First-principles data

Crystal; Space group; Case; Theory; Remark; Result; observed
In2Al2P3As; P3m1, No. 156; -; r2SCAN; -; mean atomic volume 24 Å3/atom; -
W2Mo3S4Se6; Cm, No. 8; neutral vacancy on the S sublattice (V_S) (site 1 of 4), 30-atom cell, from the pure elements; SevenNet-l3i5+D3(BJ) (machine-learned potential); -; formation energy E_f 3.0 eV; -
Ti2Ru3RhAl2; Pmm2, No. 25; Ru-site W (W_Ru) (next to 2 Al, 2 Rh, 4 Ru and 6 Ti), 1 in 12; PET-OMat-S (machine-learned potential); -; substitution energy 2.3 eV; -
W2SSeTe2; P3m1; Sb substituting for Te (site 1 of 2), 25% Sb; MS2; doubtful; "net μ_spin per cell 0.232 Bohr magnetons; largest atomic spin magnetic moment 0.101 Bohr magnetons"; -
Ag12Zn3Ga; P4/mmm, No. 123; neutral Zn-on-Ag antisite (Zn_Ag) (site 3 of 5), 32-atom cell, from the pure elements; r2SCAN; -; formation energy E_f 0.0 eV; -
Sr2Au3Ga; Pmm2, No. 25; Ga-site Zn (Zn_Ga), 1 in 4; r²SCAN+SOC; -; N(E) within ~0.4 eV of EF 0.491 states/eV per atom; -
Ti4Si2CN; P-3m1; neutral N-on-C antisite, 32-atom cell; MVS; -; N(E) within ~0.4 eV of EF 0.395 states/eV per atom; -
SrRu2GeP; I4mm, No. 107; neutral O interstitial (O_i), 25-atom cell, from the pure elements; HSE06; doubtful: it includes the strain energy of another functional's geometry; formation energy E_f -2.9 eV; -
Zn3Se2Te; P63mc; S substituting for Te, 16.7% S; RS-DDH; doubtful: differences from other cells or methods may come from unequal k-meshes, smearings or other settings; "calculated width of the largest electronic gap close to EF 1.362 eV; calculated electronic gap between occupied and empty levels 1.362 eV"; -
KNaTl2O2; Cm, No. 8; -; r2SCAN; -; me* 0.41 m0; -
(010) InGaP2 surface; Cm, No. 8; 10.0 Å film; HISS; -; calculated Eg 1.9 eV; bulk Ga0.5In0.5P (alloy, F-43m): band gap = 1.9 eV (298 K, direct, random alloy (disordered Ga/In))
LaIrRhSb2; P4/nmm, No. 129; neutral vacancy on the Sb sublattice (V_Sb) (5-fold site), 30-atom cell, from the pure elements; optB88-vdW; doubtful: it includes the strain energy of another functional's geometry; formation energy E_f 2.9 eV; -
A-type promethium sesquioxide; -; neutral interstitial Pm (Pm_i), 30-atom cell; revTPSS; "doubtful; 4f moments left out"; "net μ_spin per cell 0.625 Bohr magnetons; largest atomic spin magnetic moment 0.189 Bohr magnetons"; -
MoMnAs; F-43m; (110) surface, 5.9 Å film; PBEsol; -; magnetization M 0.3 μ_B/atom; -
K2YO6I; Fm-3m, No. 225; -; PBEsol; -; formation energy -1.8 eV/atom; -
(010) MgInBr3 surface; Pnma, No. 62; 5.9 Å film; AM05; -; ionization energy 6.0 eV; -